Simulation summary

compound  symmetry  functional  result
Hf4NiCuSb2  Pm  r2SCAN meta-GGA  quadrupole coupling size (Cu) 20.0 MHz; highest NQR line (Cu) 10.1 MHz
MnNiZr  Imma, orthorhombic  r2SCAN meta-GGA  quadrupole coupling size (Mn) 18.4 MHz; highest NQR line (Mn) 5.51 MHz; field gradient Vzz (Ni) -1.20 ×10²¹ V/m²; field gradient's asymmetry (Ni) 0.32; quadrupole coupling size (Ni) 4.71 MHz; highest NQR line (Ni) 2.39 MHz